Calculated properties

Task: estimate the PBEsol result for CoAg3 in Pmm2, No. 25 (+3% axial strain along [100] at fixed cross-section).
Answer: average nearest-neighbour interatomic distance 2.776 Å, shortest center-to-vertex distance in the Co coordination polyhedron 2.793 Å and longest Co bond length in the first coordination shell 2.825 Å

Q: What does MACE-MPA-0 (machine-learned potential) give for AlNbO4 in P-4m2, No. 115?
A: The lowest Γ-point phonon frequency excluding acoustic modes (imaginary reported as negative) is 31.58 cm^-1.

Q: What does HSE06 give for a 2D slab of SnSe (+4.5% equibiaxial in-plane strain)?
A: The electron affinity (EA) is 3.5 eV.

Task: estimate the PBEsol result for BaMnWSiO6 in F-43m.
Answer: formation energy -1.8 eV atom⁻¹